Computed values

| Formula | Symmetry | System | Functional | Remark | Result |
|---|---|---|---|---|---|
| Fe5Co4 | I4/mmm, #139 | - | DFT-r2SCAN | - | density of states within about 0.2 eV of the Fermi level 0.441 states/eV per atom; spin polarisation near the Fermi level -42.66 %; shear modulus (Hill average) 108.3 GPa; Young's modulus (Hill average) 274.2 GPa; elastic constant C11 289.1 GPa; elastic constant C12 152.4 GPa |
| CsRbSb2S4 | C2 | - | DFT-PBEsol | - | bulk modulus 15 GPa |
| SrCu2SnSb2 | P-3m1, #164 | neutral V_Sb defect, 24-atom cell | vdW-DF-cx | - | density of states within about 0.4 eV of the Fermi level 0.388 states/eV per atom |
| Mg6TeSe5 | C2/m, #12 | - | DFT-r2SCAN | - | shear modulus (Hill average) 43.12 GPa; Young's modulus (Hill average) 105.2 GPa; energy of mixing from MgSe and MgTe in the Fm-3m structure 19.14 meV/atom; Poisson's ratio (Hill average) 0.219; longitudinal speed of sound in a polycrystal 5.277 km/s; transverse speed of sound in a polycrystal 3.164 km/s |
| Ta2Ni2GeSi | Pmc21, #26 | Al_Si defect, 1 in 4 | r2SCAN+SOC | doubtful: it includes the strain energy of another functional's geometry | substitution energy 1.05 eV |
| SrAu3Ge | C2/m, #12 | neutral Au_Ge defect, 30-atom cell, from the pure elements | PET-OMAD-S (machine-learned potential) | - | formation energy 0.83 eV |
| Nb4AlC2P | P-6m2, #187 | neutral Al_Nb defect (site 1 of 2), 32-atom cell | DFT-r2SCAN | - | density of states within about 0.4 eV of the Fermi level 0.369 states/eV per atom |
| SrLaO4 | Cm, #8 | (010) slab, 6.1 Å film | HISS | - | work function 5.07 eV |
| La2PdCu3Sn4 | C222, #21 | Sb_Sn defect (site 2 of 3), 1 in 12 | optB88-vdW | - | density of states within about 0.4 eV of the Fermi level 0.418 states/eV per atom |
| Co4BC | Fdd2, #43 | - | DFT-r2SCAN | - | density of states within about 0.4 eV of the Fermi level 0.995 states/eV per atom |
| Al5P2As3 | C2, #5 | (100) slab, 13.3 Å film | DFT (LDA) | doubtful: it includes the strain energy of another functional's geometry | surface energy 1.65 J/m² |
| CsHgInCl6 | P312, #149 | (11-20) slab, 13.5 Å film | DFT-HSE06 | - | theoretical band gap 4.33 eV |